Within DFT-PBE, the (0001) surface of MnFe2 (P-3m1) (4.9 Å film) is found to have a mean nearest-neighbor separation of 2.270 Å, a film thickness measured between the outermost atomic centers of 3.589 Å and a shortest interatomic distance of 2.021 Å.
CdK4P2 (R-3m) was studied in DFT (LDA) (remark: doubtful: it includes the strain energy of another functional's geometry), where its E_form equals -0.36 eV/atom.
Within DFT-r2SCAN, V4Fe4Bi3As (P-43m) is found to have a mass density of 9.671 g/cc, a mean nearest-neighbor separation of 2.474 Å, a cell length a of 5.788 Å, an average distance from As to its 4 nearest neighbors of 2.407 Å and an average distance from Bi to its 4 nearest neighbors of 2.541 Å.
Within DFT-PBE, the (110) surface of SiCO4 (C2221) (9.0 Å film) is found to have an E_surf of -0.20 J/m^2.
Within r2SCAN+rVV10, a neutral Ge vacancy in a sheet of GeSb2Se2Te2 (28-atom cell, from the pure elements) (remark: doubtful: it includes the strain energy of another functional's geometry) is found to have an E_f of 0.44 eV.
Within DFT-PBE, a (010)-oriented SnGe2SeTe2 surface (P3m1) (film thickness 4.2 Å) is found to have a mean nearest-neighbor separation of 2.741 Å, a film thickness measured between the outermost atomic centers of 2.236 Å and a shortest interatomic distance of 2.602 Å.
Within PET-OMat-S (machine-learned potential), Ni4MoTi (C2/m) is found to have a shear modulus (VRH average) of 76.17 GPa and a Hill Young's modulus E_H of 202.3 GPa.
Within revPBE+D3(BJ), a (100)-oriented ordered LaGa0.5Al0.5O3 surface (I4/m) (film thickness 5.4 Å) is found to have a conduction band minimum below the vacuum level of 2.18 eV.